Computed values

* Sc2MgSe4 (R3m): r2SCAN total (electronic + ionic) dielectric constant 18
* AgSc₂AsSe₂ (I4̄m2), uniaxial strain ε = +2% along [100]: r2SCAN volume 28 Å3/atom
* CsRbAu2H6 (I-4m2): r2SCAN+D3(BJ) volume 17 Å3/atom
* Ba₄Sc₄As₃P (I4mm): MACE-MPA-0 (machine-learned potential) volume 34 Å3/atom